Task: estimate the rVV10 result for CaH2S2 [No. 164].
Answer: average volume per atom 19.1 Å³/atom